DFT (PBEsol) predicts that Au diffusion in bulk fcc Cu (remark: the same calculation in r2SCAN missed its lab check) has a migration energy of the Au–vacancy pair on Cu sites of 0.83 eV.